First-principles data

HgCdO2 (R-3m, no. 166) by r²SCAN -> electronic dielectric permittivity ε_el (r2SCAN meta-GGA) 5.14
Pb2ZnTeO6 (Fm-3m, no. 225) by r²SCAN -> electronic dielectric permittivity ε_el (r2SCAN meta-GGA) 5.51
PbOF (C2/c, no. 15) by r²SCAN -> electronic dielectric permittivity ε_el (r2SCAN meta-GGA) 5.40
Ca2BeF6 (C2/c, no. 15) by r²SCAN -> electronic dielectric permittivity ε_el (r2SCAN meta-GGA) 2.18